Calculated properties

AuSbS₂ (space group C2/c) by GGA-PBE => mean distance from the Au site to its first shell of neighbours 2.665 Å